Simulation summary

Crystal, Case, Theory, Remark, Result
OH on the bare InAs(110) surface, "coverage 0.64 × 10¹⁴ cm⁻², molecular state", HSE06-D3//r2SCAN+rVV10, the same calculation in r2SCAN+rVV10 missed its lab check, "electronic adsorption energy ΔE_ads, exothermic negative -2.03 eV"
near-interface carbon interstitial in Al2O3/4H-SiC(0001), "0.6 Å into the amorphous Al2O3 from interface 2, the C face, (000-1), of 4H-SiC against Al2O3, bonded to 1 C + 1 O at charge +2, bonded to 1 Al + 1 C + 1 O at charge -4, Fermi level at the VBM of 4H-SiC, against graphite", r2SCAN, one site in one model; includes a wider rearrangement of the stack; not converged with the cell's size; not checked against measurements, defect formation energy in charge state -2 3.05 eV; defect formation energy in charge state -3 4.47 eV; defect formation energy in charge state -4 5.62 eV
reaction SiHCl3* → SiHCl2* + Cl* on Si-terminated CoSi2(111) precovered with 3.6 CO per nm², simulation cell of 1.12 nm² in the surface plane, harmonic transition-state theory on rev-vdW-DF2, this method missed its lab check on clean surfaces' barriers, "lg(k_fwd/s⁻¹) at 200 °C -0.1; lg(k_fwd/s⁻¹) at 300 °C 2.1; lg(k_fwd/s⁻¹) at 400 °C 3.7; log10 of the reverse rate constant in s⁻¹ at 300 °C, per site at unit coverages -1.1; log10 of the reactive sticking coefficient at 300 °C, neglecting site blocking by the layer -10.2"
a-InGaZnO (In:Ga:Zn = 4:2:3), "O atom (neighbours Ga at 1.93 Å (which has 3 O), Zn at 2.06 Å (5 O), In at 2.11 Å (6 O), In at 2.30 Å (6 O); 3.07 Å from the defect) at an O vacancy (charge 0; the missing O was bonded to 1 In, 1 Ga and 1 Zn; nearest metals Ga at 1.7 Å, Zn at 1.9 Å, In at 2.4 Å, Zn at 3.0 Å and Zn at 3.5 Å)", r2SCAN, not checked against measurements; a learned potential made the glass; with the core hole its sign may differ, "O 1s binding energy shift without final-state effects, relative to the O average in the defect-free film -0.07 eV; ΔE_B(O 1s, initial state) with respect to the same site in the defect-free cell -0.26 eV"
SiCl2I2 adsorbed on Si-terminated HfSi(210) (axes b < c < a), -, r2SCAN+rVV10//rev-vdW-DF2, "the same calculation in rev-vdW-DF2 missed its lab check on binding energies; a pose with a barely broken bond is lower; some starts fell apart, so it may be short-lived", "ΔG_ads (harmonic approximation, 200 °C, 10 Pa) -0.89 eV; ΔG_ads (harmonic approximation, 300 °C, 10 Pa) -0.62 eV; ΔG_ads (harmonic approximation, 400 °C, 10 Pa) -0.36 eV"
pristine (010) facet of Pnma NiSi (smallest lattice constant b), "N atom (bonded to 2 C and Sn; one of 2 alike) of intact adsorbed Sn(NMe2)4, adsorbate coverage of 0.44 per nm²", PBEsol ΔSCF on r2SCAN+rVV10 geometries, "not checked against measurements; the thin slab distorts; the surface is metastable, as it has a lower form; at best metastable, as a reacted form is lower", vacuum-referenced N 1s binding-energy shift (using the adsorbate-free surface work function) relative to N bonded to 2 C and Sn in gaseous Sn(NMe2)4 -1.45 eV
amorphous In-Zn mixed oxide with a molar In-to-Zn ratio of 1:2, "Zn atom (bonded to 4 O; 3.44 Å from the defect) at interstitial H (charge -1; as a hydroxyl; nearest metals Zn at 2.3 Å, Zn at 2.4 Å, In at 2.8 Å, Zn at 3.0 Å and In at 3.0 Å)", HSE06 on r2SCAN geometries, "such values missed their lab check; a learned potential made the glass; it may ionize in a larger cell; metals trap two of the electrons, and in HSE06 such forms are almost never as stable as charge +1", nuclear quadrupole coupling constant C_Q of ⁶⁷Zn 23.7 MHz
MoCl4 on Al/Mo(110) at an Al precoverage of 14.3 atoms/nm², simulation cell of 1.12 nm² in the surface plane, rev-vdW-DF2, it may split as it lands, minimum adsorbate–surface Mo–Al distance 2.62 angstrom; minimum adsorbate–surface Cl–Al distance 2.32 angstrom; largest Mo-Cl bond length inside the adsorbate 2.48 angstrom